gaseous SiFBr2I, name: dibromofluoroiodosilane by PBE0-D3(BJ)//ωB97X-D3(BJ) → vertical ionization energy 9.91 eV, IP_ad 9.75 eV
gas-phase formation of SiHClI2 and H2 from SiH2I2 and HCl by protonolysis by transition-state theory with Eckart tunneling on CCSD(T)//ωB97X-D3(BJ) (remark: the same calculation in ωB97M-V missed its lab check on rates; its basis overbinds saddles with such heavy atoms, so the barrier is probably too low) → log10(k_∞/cm³ molecule⁻¹ s⁻¹) at 100 °C -36.1, log10(k_∞/cm³ molecule⁻¹ s⁻¹) at 200 °C -31.2, log10(k_∞/cm³ molecule⁻¹ s⁻¹) at 300 °C -27.9, log10(k_∞/cm³ molecule⁻¹ s⁻¹) at 400 °C -25.6
[Pd(C2H3N3)(OH)(H2O)2]+ in aqueous media, square planar, singlet, ligand bound by 1 ring N, protonated at ring N; ligand, in any protonation state: 1,2,4-triazole by B3LYP-D4/C-PCM with no outer waters → Pd–N(ring) bond length 1.992 Å, Pd–OH distance 1.965 Å, d_min(Pd–OH2) 2.090 Å, largest Pd–O_w bond distance 2.108 Å
adsorbed copper cluster of 4 atoms on clean monoclinic ZrO2(-111), lowest form found, unreacted with the surface by GGA-PBEsol (remark: the same calculation in r2SCAN+rVV10 missed its lab check) → energy released per atom when isolated adatoms aggregate into the cluster (positive if exothermic) 1.24 eV, E_(N−1) + E_1 − E_N (adsorbed clusters and isolated adatom) 2.00 eV, E/atom above the bulk metal 1.39 eV, E_bind per atom, free-atom reference (positive = stable) 2.68 eV, fragmentation energy into adsorbed clusters of 2 and 2 atoms 1.08 eV
gaseous MgH(OMe), name: hydrido(methoxo)magnesium by ωB97M-V//ωB97X-D3(BJ) → O(2p) character of the hole left by vertical ionisation 76 %, H(1s) character of the hole left by vertical ionisation 15 %, C(2p) character of the hole left by vertical ionisation 6 %, root-mean-square radius of the orbital emptied on vertical ionisation 1.3 Å
adlayer of acac on Rh(111), 1.57 nm² cell, acac: acetylacetonate by RPBE//rev-vdW-DF2 (remark: not checked against measurements; lies above a mixture of thinner and denser layers in rev-vdW-DF2) → E_f/adsorbate (mean) at 3.8 per nm², gas references CH4, H2O and H2 7.65 eV
zinc-blende cadmium telluride, H interstitial, charge -1, C2v symmetry, local vibrational mode: the 2nd highest of 3 by r²SCAN → fraction of the mode's kinetic energy localized on the defect's H atom 0.99, vibration angle of the defect's H atom from a ⟨100⟩ direction 3 °
a 4-atom Al cluster on a free monolayer of MoS2, with one top S in 16 missing, lowest form found, unreacted with the surface by HSE06+D3(BJ)//r²SCAN+rVV10 (remark: the same calculation in r2SCAN+rVV10 missed its lab check) → E_bind per atom, free-atom reference (positive = stable) 3.21 eV
film of HfO2 on nitrided-SiO2/Si(001), Si atom (bonded to 1 O at 1.72 Å and 2 Si at 2.44 Å; 0.0 Å from the defect's centre; at the Si/SiO2 interface at the channel's upper face) at a Si dangling bond (backed by two Si and one O) (charge -1; at the Si/SiO2 interface at the channel's upper face) in a stack by HSE (remark: one small model of the interface) → ground-state intrinsic atomic orbital (IAO) charge on the silicon atom 0.24 e
Br⁻ + AsOBr2⁺ (rearranged) ion-pair channel of gas-phase AsOBr3 under electron impact by PBE0-D3(BJ)//ωB97X-D3(BJ) (remark: not checked against measurements) → 0 K thermochemical threshold energy 8.04 eV
β-Ga2O3 in C2/m, vacancy on Ga's site, tetrahedral Ga site, charge -3, no free-carrier scattering, 1e20 defects/cm³, averaged over directions by r²SCAN + T-matrix and Boltzmann transport (remark: this method missed its lab check on dopants that give free carriers; the defect's scattering is probably a little low; the change in the bonds probably reaches beyond the atoms calculated; a lower structure may have been missed; this charge state may not be the stable one) → lattice thermal conductivity κ_L at 300 K for a boundary mean free path of 20 nm 4.83 W m⁻¹ K⁻¹, lattice thermal conductivity κ_L at 300 K for a boundary mean free path of 100 nm 7.31 W m⁻¹ K⁻¹, lattice thermal conductivity κ_L at 300 K for a boundary mean free path of 1000 nm 10.9 W m⁻¹ K⁻¹
(332)[1-10] symmetric tilt grain boundary in MoSi2 with the C11b structure by GGA-PBEsol (remark: not checked against measurements) → ideal work of separation 3.40 J m-2